Computed values

Calculations on Bi$_{4}$Te$_{3}$S$_{3}$ (Pmn2$_{1}$) with MACE-MPA-0 (machine-learned potential) (remark: doubtful: it includes the strain energy of another functional's geometry) yield a mixing energy relative to Bi$_{2}$S$_{3}$ and Bi$_{2}$Te$_{3}$ in the Pnma structure of 46.04 meV per atom. With rev-vdW-DF2, we obtain for Bi4TeS5 (Pmn21) a mixing energy relative to Bi$_{2}$S$_{3}$ and Bi$_{2}$Te$_{3}$ in the Pnma structure of 26.59 meV per atom.